Calculated properties

Compound, Case, Method, Remark, Result
"bare Si(100), with buckled dimers (p(2×2))", "C atom (in C6H7; bonded to 3 H and C) of reacted Pt(MeCp)Me3 (split into C8H13Pt (on Si) and CH3 (on Si)), coverage 0.85 per nm²", r²SCAN+rVV10, other products may be lower, d(C–H) 1.09 angstrom; internuclear distance of the carbon-carbon bond 1.53 angstrom; perpendicular height above the outermost heavy atom of the adsorbate-free substrate 1.6 angstrom
"Mo(110), with half a layer of O in threefold hollows (2×1)", "C atom (bonded to 3 H and S) of intact adsorbed MeSO3H, coverage 0.89 per nm²", r²SCAN+rVV10, "at best metastable, as a reacted form is lower", d(C–H) 1.09 angstrom; d(C–S) 1.76 angstrom; perpendicular height above the outermost heavy atom of the adsorbate-free substrate 2.8 angstrom
bare (100) face of TiN, "C atom (bonded to H, 2 C and Ru, and to Ti of the surface) of intact adsorbed (benzene)(1,3-cyclohexadiene)ruthenium, adsorbed at an areal density of 0.86/nm²", r²SCAN+rVV10, "partly dissociated, with a bond stretched by over 18%", d(C–H) 1.09 angstrom; minimum C–C bond length 1.43 angstrom; longest C–C bond length 1.44 angstrom; d(C–Ru) 2.15 angstrom; C–Ti bond length to the surface 2.63 angstrom; perpendicular height above the outermost heavy atom of the adsorbate-free substrate 2.5 angstrom
CH₃-terminated amorphous SiO₂ (4.1 Si-CH₃ nm⁻²), "surface C atom (bonded to 3 H, and to C of the adsorbate; 0.7 Å above the adsorbate-free surface's top heavy atom) beside reacted acetylacetone (enol) (turned into C6H11O2 (with CH3 from the slab, on Si)), adsorbed at an areal density of 0.69/nm²", r²SCAN+rVV10, "one small patch, and a learned potential made the glass; other products may be lower", d(C–H) 1.09 angstrom; C–C bond distance to the adsorbed species 1.50 angstrom
"hydroxylated monoclinic HfO2(-111), with 2.3 terminal OH and 2.3 bridging OH per nm²", "C atom (bonded to 3 H and S) of intact adsorbed MeSH, coverage 0.76 per nm²", r²SCAN+rVV10, -, d(C–H) 1.09 angstrom; d(C–S) 1.81 angstrom; perpendicular height above the outermost heavy atom of the adsorbate-free substrate 1.6 angstrom
bare (101̄0) face of AlN, "C atom (in C3H7O; bonded to H, O and 2 C) of reacted iPrOH (split into C3H7O (on Al) and H (on N)), adsorbed at an areal density of 1.08/nm²", r²SCAN+rVV10, other products may be lower, d(C–H) 1.10 angstrom; d(C–O) 1.40 angstrom; minimum C–C bond length 1.52 angstrom; longest C–C bond length 1.54 angstrom; perpendicular height above the outermost heavy atom of the adsorbate-free substrate 2.6 angstrom
β-Si3N4(0001) with 6.0 NH2 and 6.0 NH per nm², "C atom (in C5H7O2, which has no bond to the surface; bonded to H and 2 C) of reacted acetylacetone (enol) (split into C5H7O2 (with no bond to the surface) and H (on N)), coverage 0.67 per nm²", r²SCAN+rVV10, other products may be lower, d(C–H) 1.08 angstrom; internuclear distance of the carbon-carbon bond 1.41 angstrom; perpendicular height above the outermost heavy atom of the adsorbate-free substrate 3.1 angstrom
bare W(110), "C atom (bonded to H and 2 C, and to W of the surface; C-C 1.43 to 1.46 Å, C-surface W 2.52 Å; one of 3 alike) of intact adsorbed benzene, coverage 0.88 per nm²", r²SCAN+rVV10, -, d(C–H) 1.09 angstrom; perpendicular height above the outermost heavy atom of the adsorbate-free substrate 2.2 angstrom